First-principles data

We ran PBEsol on Co$_{2}$Cu$_{2}$Al (I4/mmm) and found that its DOS within ~0.2 eV of E$_{F}$ is 1.090 states/eV per atom, its spin polarisation in the vicinity of the Fermi level is -66.87 % and its maximum atom-resolved spin moment is 0.703 Bohr magnetons.
When the $\mathrm{Mo_{Nb}}$ defect in rock salt niobium carbide (Fm$\bar{3}$m) (site fraction 1/16) is calculated with r2SCAN, the substitutional energy is 1.52 eV.
When the (010) HfIn surface (Pnma) (d$_{slab}$ = 8.2 Å) is calculated with PBEsol, the surface energy γ is 1.55 J m⁻².
We ran PBEsol on Cd substituting for Sb in Hf6NiSb2 (P31m) (1 in 6) and found that its DOS within ~0.4 eV of E$_{F}$ is 0.745 states/eV per atom.
When the $\mathrm{Hf_{i}}^{0}$ defect in HfZrS$_{4}$ (P$\bar{3}$m1) (vs. pure elements, 24 atoms/cell) is calculated with LDA (remark: doubtful: it includes the strain energy of another functional's geometry), the formation enthalpy is -2.45 eV.
When the (100) surface of Ta2NbC3 (C2/m) (20.0 Å film) is calculated with optB88-vdW (remark: doubtful: it includes the strain energy of another functional's geometry), the surface energy γ is 1.76 J m⁻².
When the (100) surface of SrI2 (Pnma) (18.9 Å film) is calculated with GLLB-SC, the theoretical lowest direct bandgap is 6.808 eV.
We ran PBE0@PBE on alpha-PbO2-type germanium dioxide (Pbcn) and found that its theoretical bandgap energy is 4.40 eV. In the lab, GeO2 (rutile, P42/mnm) shows a band gap of 4.68 eV.